Calculated properties

## AlGaN2(0001) with a ScAg4 overlayer
r²SCAN with HSE06 band edges results
remark: this method failed its lab check
Schottky barrier height for electrons: 2.16 eV
Schottky barrier height for holes: 2.02 eV

## F-43m BeSe(110) on I-42d CuAlS2(110)
HSE06 results
remark: this method missed its lab check
conduction band offset ΔE_c (positive if lower in CuAlS2): 0.07 eV

## Pnma Sb2Se3(100) on P63mc ZnS(10-10) [4H polytype]
r²SCAN+rVV10 results
ideal work of separation: 0.27 J m⁻²
shortest nearest-neighbor distance across the interface: 2.54 Å
interface dipole (ID): -0.85 eV

## Pnma LaCrO3(001) on Fm-3m Xe(110)
r²SCAN+rVV10 with HSE06 band edges results
valence band offset ΔE_v (positive if lower in Xe): 1.84 eV
conduction band offset ΔE_c (positive if lower in Xe): -0.72 eV